DFT results

At the r2SCAN+D3(BJ) level, Ba2OsBiO6 (R-3, #148) (+0.75% uniaxial strain along [1-100]) (remark: not the ground state) shows a largest spin moment on one atom of 1.624 μB, an energy relative to the unstrained cell of 0.087 meV/atom and a uniaxial stress, positive in tension of 0.683 GPa. According to LDA, LiFeF4 (Cmmm, #65) has a largest spin moment on one atom of 3.976 μB. At the HSE level, Fr2MnI2Cl4 (I4/mmm, #139) (-0.5% biaxial strain in the (001) plane) shows a largest spin moment on one atom of 3.487 μB, an energy relative to the unstrained cell of 2.130 meV/atom and a mean in-plane stress, positive in tension of 0.381 GPa. At the HSE03 level, TiRuNiAl (F-43m, #216) (on the lattice of TiFeNiAl) shows a largest spin moment on one atom of 0.716 μB.